## non-polar orthorhombic (Pbcn) HfO2 with Gd on 6.25% of the cation sites and compensating vacancies on 1.56% of the O sites, clamped to the polar phase's (001) plane at -2% biaxial strain, in its own lowest orientation, one quasi-random Hf30Gd2O63 cell
r2SCAN+rVV10 results
average AIM (Bader) charge of Gd: 2.21 e
average AIM (Bader) charge of Hf: 2.73 e
average AIM (Bader) charge of O: -1.37 e